DFT results

1. monoclinic HfO2 (P21/c), Ca on Hf's site next to Nb on Hf's site, charge 0, spin 1/2, about C1 symmetry, nucleus: Hf with 7 O at 2.04 to 2.25 Å, 3.79 Å from the atom with the most spin: r2SCAN on HSE06 geometries (remark: this charge is never the stable one; the isotropic part lacks core polarization) isotropic hyperfine coupling constant of ¹⁷⁷Hf -4.24 MHz, axial part (A∥ − A_iso)/2 of the ¹⁷⁷Hf hyperfine tensor 0.04 MHz